NbTi2Si6 (C222) was studied in DFT-PBE, where its density of states within about 0.2 eV of the Fermi level equals 0.310 states/eV per atom.

Within PET-OMat-S (machine-learned potential), rhombohedral InGa2Al2N5 (R3m) (under biaxial strain of -2.4% in the (11-20) plane, other dimensions fixed) is found to have an energy relative to the unstrained cell of 18.93 meV/atom and a mean in-plane stress, positive in tension of -10.91 GPa.